DFT results

At the r2SCAN level, Rb2HOBr [P21/m] (+0.5% uniaxial strain along [001]) shows a volume of 26.5 Å³/atom.